Computed values

Formula	Space group	Case	Functional	Remark	Result
IrSi	Pnma	dissolved Mn, rich limits set by the pure elements or spontaneous vacancies, ignoring other compounds	RPBE on r2SCAN geometries	the same calculation in r2SCAN missed its lab check	Q (V_Ir mechanism, equilibrium, Ir-rich, from the most stable site) 4.06 eV; activation energy for Ir-vacancy-mediated diffusion at equilibrium under Si-rich conditions, referenced to the most stable site 2.74 eV
IrO2	P42/mnm	dissolved Si, rich limits set by the pure elements or spontaneous vacancies, ignoring other compounds	PBEsol on r2SCAN geometries	the same calculation in r2SCAN missed its lab check	Q (V_Ir mechanism, equilibrium, Ir-rich, from the most stable site) 7.15 eV; activation energy for Ir-vacancy-mediated diffusion at equilibrium under O-rich conditions, referenced to the most stable site 4.50 eV